Simulation summary

PBEsol gives cubic Mn$_{3}$Ga [#225] (remark: not the ground state) a density of states within about 0.2 eV of the Fermi level of 1.381 states/eV per atom, a mean Fermi velocity of 1.521 10⁵ m/s, a spin polarisation near the Fermi level of 28.34 %, a shear modulus (Hill average) of 85.54 GPa, a Young's modulus (Hill average) of 227.7 GPa and an elastic constant C11 of 280.2 GPa.

PBE gives BaGeAs$_{2}$ [#156] (cell parameters taken from PbGeAs$_{2}$) a density of states within about 0.2 eV of the Fermi level of 0.820 states/eV per atom and a mean Fermi velocity of 2.543 10⁵ m/s.

PBE gives In$_{2}$NAs [#160] ((11$\bar{2}$0) in-plane biaxial strain of +1%) a density of states within about 0.2 eV of the Fermi level of 0.209 states/eV per atom, an energy relative to the unstrained cell of 1.623 meV/atom and a mean in-plane stress, positive in tension of 1.139 GPa.

PW91 gives hexagonal Ni$_{2}$In (remark: doubtful) a density of states within about 0.2 eV of the Fermi level of 0.654 states/eV per atom.

PBEsol gives FeCo$_{2}$Sn$_{3}$ [#65] (+0.5% axial strain in the [100] direction) a density of states within about 0.2 eV of the Fermi level of 1.052 states/eV per atom, a spin polarisation near the Fermi level of -58.28 %, a largest spin moment on one atom of 1.455 μB, an energy relative to the unstrained cell of 0.240 meV/atom and a uniaxial stress, positive in tension of 0.912 GPa.

RPBE gives CoCuAl2 [P4/mmm] a density of states within about 0.2 eV of the Fermi level of 0.345 states/eV per atom, a mean Fermi velocity of 6.034 10⁵ m/s, a spin polarisation near the Fermi level of 5.29 % and a largest spin moment on one atom of 0.527 μB.

WC predicts that Ta2VC3 [P-3m1] has a density of states within about 0.2 eV of the Fermi level of 0.403 states/eV per atom.

AM05 predicts that Mn2Te3 [R-3] has a density of states within about 0.2 eV of the Fermi level of 0.756 states/eV per atom and a largest spin moment on one atom of 2.618 μB.

PBE gives Ag [Fm-3m] a density of states within about 0.2 eV of the Fermi level of 0.275 states/eV per atom, a mean Fermi velocity of 13.90 10⁵ m/s, a shear modulus (Hill average) of 27.09 GPa, a Young's modulus (Hill average) of 73.96 GPa, an elastic constant C11 of 110.8 GPa and an elastic constant C12 of 81.67 GPa. Experiment gives it a shear modulus of 29 GPa (fcc), a Young's modulus of 75.8 GPa (fcc), a C11 of 124 GPa (fcc, 298 K) and a C12 of 93.4 GPa (A1, single crystal, 298 K, adiabatic).

PBEsol predicts that CoPd$_{3}$Ni$_{2}$Si$_{3}$ [#119] has a density of states within about 0.2 eV of the Fermi level of 0.663 states/eV per atom.

AM05 predicts that dhcp Pd [P63/mmc] has a density of states within about 0.2 eV of the Fermi level of 2.183 states/eV per atom, a mean Fermi velocity of 2.385 10⁵ m/s and an energy relative to the I4/mmm structure of -29.23 meV/atom.

PBE+D3(BJ) gives Au$_{2}$AgIn$_{2}$ [#156] ((0001)-plane biaxial strain: +4.5%, cell clamped out of plane) (remark: doubtful) a density of states within about 0.2 eV of the Fermi level of 0.352 states/eV per atom.

LDA predicts that Mg$_{2}$CdCuO$_{4}$ [#99] (remark: doubtful) has a density of states within about 0.2 eV of the Fermi level of 0.111 states/eV per atom.

PBE predicts that TaW2N3 [P-3m1] has a density of states within about 0.2 eV of the Fermi level of 0.482 states/eV per atom.

LDA gives HgPBr [#8] ((001) in-plane biaxial strain of +0.75%) a density of states within about 0.2 eV of the Fermi level of 0.138 states/eV per atom, an energy relative to the unstrained cell of 1.052 meV/atom and a mean in-plane stress, positive in tension of 1.013 GPa.

PBE+D3 predicts that CuAlAsBr [R3m] has a density of states within about 0.2 eV of the Fermi level of 0.451 states/eV per atom and a mean Fermi velocity of 5.568 10⁵ m/s.